Simulation summary

Within DFT-HSE06, ZrCl4 (Pca21) is found to have a computed VBM–CBM gap of 4.85 eV.

In experiments on YPd3 (Pm-3m), the band gap is 0 eV (a metal, no gap). Within DFT-r2SCAN, L12 YPd3 (Pm-3m) is found to have a computed VBM–CBM gap of 0.00 eV.

Within DFT-HSE06, CaMg2Br6 (P-31m) is found to have a computed VBM–CBM gap of 5.50 eV.

Within DFT-HSE06, Tl2TiF6 (P-3m1) is found to have a computed VBM–CBM gap of 4.90 eV.

CsRbNa2(O2)2 (P-3m1) was studied in DFT-HSE06, where its computed VBM–CBM gap equals 3.23 eV.

Li8OF3 (R-3m) was studied in DFT-PBE, where its computed VBM–CBM gap equals 0.00 eV.

Within DFT-r2SCAN, Ga2AlSb3 (Imm2) is found to have a computed VBM–CBM gap of 0.89 eV.

Within evGW0, BaZnO2 (I-42d) is found to have a computed VBM–CBM gap of 4.69 eV.

Within DFT-r2SCAN, Sr2NCl (R-3m) is found to have a computed VBM–CBM gap of 2.21 eV.

BaCa2Bi2 (Cmc2_1) was studied in DFT-HSE06, where its computed VBM–CBM gap equals 0.64 eV.

Within DFT-r2SCAN, Zn8Ti3SnO16 (Pm) is found to have a computed VBM–CBM gap of 2.12 eV.

Experimentally, AgInGeSe4 (tetragonal) has a band gap of 1.58 eV. AgInGeSe4 (I-4) was studied in DFT-HSE06, where its computed VBM–CBM gap equals 2.01 eV.